formula & system & functional & remark & SAM formation energy per molecule vs the unfunctionalized surface and gas-phase precursor (negative if exothermic) [eV] \\
\hline
bare tetragonal SrTiO3(001), TiO2-ended & ordered monolayer of the carboxylic acid C19H38O2 (R-COOH → RCOO* + H*, R = octadecyl, H* on a surface anion), molecular coverage 3.3 nm⁻², 1 per periodic cell & BEEF-vdW on rev-vdW-DF2 geometries & not checked against measurements & -3.10 \\